Simulation summary

When PdSe2 on PtSSe is calculated with r2SCAN+rVV10 with HSE06 band edges, the electron barrier from the lower sheet into the upper is 0.175 eV. We ran r2SCAN+rVV10 with HSE06 band edges on Fd-3m Ge(110) on Pnma Sr3SiO(001), fit 2 and found that its valence offset (film less substrate) is -0.0410 eV and its conduction offset (film less substrate) is -0.0533 eV.